1. H-Si(100) surface (2×1, 1 H on each dimer atom), etch step (*Si)2SiI2 → the surface without it + SiI2(g) (SiI2 leaving; once the site has reacted with 1 HI), A_cell = 1.18 nm²: r2SCAN+rVV10 (remark: its k-points omit Γ, so the gap may be too wide) theoretical band gap of the thin slab before the reaction step, including surface states 1.74 eV, theoretical HOMO–LUMO gap of the thin slab after the step (including surface states, any gaseous product removed) 1.01 eV
2. β-Si3N4(0001) with 6.0 NH2 and 6.0 NH per nm², reaction N-SiH2(NEt2)* + N2H4 → N-SiH2(NHNH2)* + HNEt2 (co-reactant's ligand exchange; following N-H* + SiH2(NEt2)2 → N-SiH2(NEt2)* + HNEt2; the grafted Si is bonded to one NH of the surface), 1.50 nm² cell: HSE06-D3(BJ)//r2SCAN+rVV10 theoretical thin-slab band gap including surface states before the reaction 4.20 eV, energy of the slab's highest occupied state with respect to vacuum prior to reaction -4.97 eV, pre-reaction slab LUMO (vs. vacuum) -0.77 eV, theoretical electronic gap of the thin slab model with its surface states in the TS structure 4.11 eV, theoretical HOMO–LUMO gap of the thin slab after reaction (including surface states, any gaseous by-product removed) 4.33 eV, highest occupied level of the slab relative to the vacuum level after the reaction and removal of any gaseous product -5.16 eV
3. bare β-Ga2O3(010), etch step *OH + *OH → *O + H2O(g) (H2O forming from OH and a neighbouring OH; once the site has reacted with 2 HCl), 1.37 nm² cell: r2SCAN+rVV10 (remark: the saddle covers only a later part of the step; the surface is metastable, as it has a lower form) theoretical thin-slab bandgap (transition state, surface states included) 1.93 eV
4. bare In0.5Ga0.5As(110) slab, etch step *GaCl2 + HCl(g) → *GaCl2-Cl + H (on 1 As), where Cl is shared with Ga (HCl splitting its H-Cl bond; once the site has reacted with 2 HCl), A_cell = 1.46 nm²: HSE06-D3(BJ)//r2SCAN+rVV10 (remark: its k-points omit Γ, so the gap may be too wide; the alloy is an ordered stand-in; the molecule first splits at other atoms; the reference surface relaxed to a lower form; the saddle covers only a later part of the step; the site starts with other ligands than the equation's) theoretical thin-slab bandgap (transition state, surface states included) 1.82 eV
5. amorphous SiO2 with 4.1 OH per nm², reaction O-H* + O-Y(MeCp)2* → (O)2Y(MeCp)* + MeCpH (later ligand exchange; following O-H* + Y(MeCp)3 → O-Y(MeCp)2* + MeCpH; the grafted Y is bonded to one O and one OH of the surface), 1.45 nm² cell: HSE06-D3(BJ)//r2SCAN+rVV10 (remark: one patch of a glass that a learned potential made) theoretical thin-slab band gap including surface states before the reaction 4.50 eV, energy of the slab's highest occupied state with respect to vacuum prior to reaction -6.16 eV, pre-reaction slab LUMO (vs. vacuum) -1.66 eV, theoretical electronic gap of the thin slab model with its surface states in the TS structure 4.42 eV, theoretical HOMO–LUMO gap of the thin slab after reaction (including surface states, any gaseous by-product removed) 4.39 eV, highest occupied level of the slab relative to the vacuum level after the reaction and removal of any gaseous product -6.66 eV
6. hydroxylated m-HfO2(-111) surface with 2.3 nm⁻² terminal and 2.3 nm⁻² bridging OH, reaction OH* + HCOOH → O2CH* + H2O (surface group's replacement), A_cell = 1.31 nm²: HSE06-D3(BJ)//r2SCAN+rVV10 theoretical thin-slab band gap including surface states before the reaction 5.93 eV, energy of the slab's highest occupied state with respect to vacuum prior to reaction -7.75 eV, pre-reaction slab LUMO (vs. vacuum) -1.82 eV, theoretical HOMO–LUMO gap of the thin slab after reaction (including surface states, any gaseous by-product removed) 5.86 eV, highest occupied level of the slab relative to the vacuum level after the reaction and removal of any gaseous product -7.46 eV, vacuum-aligned lowest empty level of the slab after reaction and purge of any gaseous product -1.60 eV
7. 4H-SiC(11-20) surface covered with H atoms, neutral Ga atom on Si's site, A_cell = 1.07 nm²: r2SCAN+rVV10 (remark: its k-points omit Γ, so the gap may be too wide) theoretical slab gap with surface states, Ga in the topmost atomic layer 0.36 eV, theoretical gap of the thin slab with its surface states with Ga in the second atomic layer 0.16 eV
8. F-Ge(100) surface (2×1, 1 F on each dimer atom), etch step (*Ge)2GeF2 + H2O(g) → (*Ge)GeF2(OH) + *GeH (H2O breaking the Ge-Ge back bond; once the site has reacted with 1 F2), A_cell = 1.28 nm²: HSE06-D3(BJ)//r2SCAN+rVV10 (remark: its k-points omit Γ, so the gap may be too wide) theoretical band gap of the thin slab before the reaction step, including surface states 1.75 eV, energy of the highest occupied state of the initial slab, referenced to vacuum -7.62 eV, E_LUMO (slab, before reaction, vs. vacuum) -5.87 eV, theoretical thin-slab bandgap (transition state, surface states included) 1.78 eV, theoretical band gap of the thin slab with adsorbed products, including surface states 1.84 eV
9. bare GaN(10-10), etch step CCl4(g) → CCl3 (on 2 Ga) + Cl (on 1 Ga), where the CCl3 is held only through its Cl, with no bond from its C to the surface (CCl4 breaking its C-Cl bond), 0.99 nm² cell: HSE06-D3(BJ)//r2SCAN+rVV10 theoretical band gap of the thin slab before the reaction step, including surface states 2.82 eV, energy of the highest occupied state of the initial slab, referenced to vacuum -6.30 eV, E_LUMO (slab, before reaction, vs. vacuum) -3.49 eV
10. bare GaAs(110) slab, etch step (*AsH)(*Br)2GaBr → the surface without it + GaBr3(g) (GaBr3 leaving; once the site has reacted with 3 HBr), A_cell = 1.35 nm²: r2SCAN+rVV10 (remark: its k-points omit Γ, so the gap may be too wide) theoretical band gap of the thin slab before the reaction step, including surface states 1.70 eV, theoretical HOMO–LUMO gap of the thin slab after the step (including surface states, any gaseous product removed) 1.70 eV
11. amorphous Si2N2O with 1.7 × 10¹⁴ NH2/cm², 3.4 × 10¹⁴ OH/cm² and 3.4 × 10¹⁴ NH/cm², etch step (*N)(*O)2Si(NH2) + HF(g) → (*O)2SiF(NH2) + *NH (HF breaking the Si-N back bond), at the Si atom initially bonded to two O (1.63, 1.64 Å) and two N (1.71, 1.72 Å), 1.72 Å bond cleaved, 1.18 nm² surface cell: r2SCAN+rVV10 (remark: its edge-sharing tetrahedra may be unusually reactive; one patch of a glass that a learned potential made; one site of one small amorphous model; the surface is metastable, as it has a lower form) theoretical band gap of the thin slab with adsorbed products, including surface states 4.40 eV
12. clean (10-10) surface of AlN, reaction AsH3(g) → AsH2* + H* (dissociative adsorption; AsH2 goes to the Al atom and H to the N atom) at two top atoms that face each other across a trough (bare Al and bare N), A_cell = 1.23 nm²: HSE06-D3(BJ)//r2SCAN+rVV10 (remark: its k-points omit Γ, so the gap may be too wide) theoretical thin-slab band gap including surface states before the reaction 4.17 eV, energy of the slab's highest occupied state with respect to vacuum prior to reaction -6.33 eV, pre-reaction slab LUMO (vs. vacuum) -2.16 eV, theoretical electronic gap of the thin slab model with its surface states in the TS structure 3.84 eV, theoretical thin-slab band gap including surface states with the products adsorbed 3.16 eV